r2SCAN+rVV10 run on rutile TiO₂ supercell (8 formula units) with 6 Sn substituting for Ti, one SQS supercell relaxed to zero stress, Cm symmetry (remark: not checked against measurements) finished: proportion of the valence band edge derived from oxygen states = 1, normalised weight w_Ti at the conduction band edge = 0.53, normalised weight w_Sn at the conduction band edge = 0.24, normalised weight w_O at the conduction band edge = 0.23
LDA on rescaled PBEsol geometries run on CoSi₂, close-packed B-type step (triangular microfacet) on the (111) surface, CaF2-type, no reconstruction, vicinal (553) with 14.1 Å wide terraces ending in a complete Si-Co-Si trilayer, step one trilayer high, 2nd-lowest-energy edge (PBEsol, mid-range μ), minimum edge CN = 4 on Si, +1 Si per period vs. bulk plus terraces (remark: rough, as it depends on the slab's thickness; such dipoles came out smaller than the few measured ones) finished: step dipole moment per repeat unit (positive when it reduces the work function) = -0.030 D
r2SCAN run on S-doped GaAs (F-43m, 6.9×10²⁰ cm⁻³, 3.12% of As sites substituted), non-SOC calculation, ordered array of neutral impurities, host at its undoped r2SCAN lattice constants (remark: not checked against measurements) finished: M_rms·V_cell for dopant scattering of electrons (q = 0.96 Å⁻¹, states 0.42 eV from E_c) = 100 eV Å³
harmonic transition-state theory on r2SCAN+rVV10//rev-vdW-DF2 run on *IrF₄ → *IrF₃ + *F over Ir(111) (remark: the same calculation in rev-vdW-DF2 missed its lab check on barriers) finished: log10 k_f(200 °C) in s⁻¹ = 9.5, log10 k_f(300 °C) in s⁻¹ = 10.0, log10 k_f(400 °C) in s⁻¹ = 10.4, log10 of the backward rate constant in site⁻¹ s⁻¹ at 300 °C and unit coverages = 4.8
r2SCAN+rVV10 + transition-state theory with a kT/h prefactor run on oxygen vacancy near the interface of a HfO₂/SiO₂ bilayer on (001)-oriented Si₀.₇₅Ge₀.₂₅ strained to the lattice parameter of Si, 2.6 Å into the amorphous SiO2 from interface 1, the upper (001) face of Si0.75Ge0.25 against SiO2, total charge 0, reaction: among the atoms of Si-Si + H2, a step that breaks H-H and forms Hf-O, Si-H and Si-H (remark: one path at one site in one model; a more direct path may be much lower; not checked against measurements) finished: log10 of the reverse-reaction rate per second with zero-point vibrational energy correction, 125 °C = -33.8, log10 of the reverse-reaction rate per second with zero-point vibrational energy correction, 400 °C = -14.5
ωB97M-V//ωB97X-D3(BJ) run on gaseous TiHCl, name: chlorohydridotitanium (remark: not checked against measurements) finished: IE_v = 8.10 eV, adiabatic ionisation energy = 7.81 eV
RPBE//rev-vdW-DF2 run on reaction of adsorbed hfac with adsorbed H₂O₂ to give adsorbed Hhfac and adsorbed OOH on Rh(111), Hhfac: hexafluoroacetylacetone (enol), hfac: hexafluoroacetylacetonate (remark: not checked against measurements; a bond is so stretched that an adsorbate may be little more than its pieces) finished: energy of reaction with all species adsorbed separately = -0.09 eV
DD-PBE0 run on one added water molecule (whole or as two hydroxyls) in amorphous In-Zn oxide (In:Zn = 1:5), mean over sites beside voids (remark: a learned potential made the glass; not checked against measurements, and a related check on crystals missed) finished: energy change on splitting the molecule into two hydroxyl groups = -0.93 eV